At the transition-state theory on HSE06-D3(BJ)//r2SCAN+rVV10 level, HfCl4 adsorbed on a full inhibitor layer of (dimethylamino)dimethyl(3,3,3-trifluoropropyl)silane (bound by SiMe2(C2H4CF3)(NMe2) + H* → SiC5H10F3* + C2H7N; 2.1 per nm²), less one molecule per cell, on non-crystalline SiO<sub>2</sub> with 4.1 surface OH groups per square nanometer (1.45 nm² cell, gas at 10 Pa) (remark: not checked against measurements; one patch of a glass that a learned potential made; the slab has a lower form; with estimated vibrations) shows a log10 of the equilibrium fractional coverage by the intact molecule, ignoring reactions (250 °C) of -4.0.

According to transition-state theory on rev-vdW-DF2//r2SCAN+rVV10, bis(acetylacetonato)dicarbonylruthenium adsorbed on H-passivated Si(100)-2×1 with each dimer atom bonded to one H (2.36 nm² cell, gas at 10 Pa) (remark: not checked against measurements) has a log10 of the equilibrium fractional coverage by the intact molecule, ignoring reactions (250 °C) of -10.3.